Computed values

1. TaAl15C8 (P3m1, #156): r2SCANh magnetic moment per atom 0.00 μB/atom
2. NaCuZnGa3 (C2/m, #12): r2SCAN mass density 5.62 g/cc, signed distance to the hull of all other phases (positive above) 29 meV per atom, cohesive energy 2.64 eV atom⁻¹, density of states at the Fermi energy 0.13 per eV per atom
3. CaY2O4 (Fd-3m), (111) surface: r2SCAN specific surface energy 1.56 J m-2
4. HgZn2Te3 (Cmc21, #36): HSE06 calculated direct gap Eg^dir 1.47 eV, calculated Eg^SOC 1.16 eV
5. (10-11) Y2Ni4Ga3 surface (R-3m, #166), no spin: r2SCAN specific surface energy 1.22 J m-2
6. CaZn2Si2 (C2/m), (10-1) surface: r2SCAN+rVV10 specific surface energy 0.94 J m-2
7. Na2ZnS2 (Ibam): r2SCAN average volume per atom 20.9 Å^3/atom
8. TiSn9O20 (C2/m, #12): derived from HSE06, and from the study of doping limits (r2SCAN, against HSE06's band edges) doping-limit window width 3.97 eV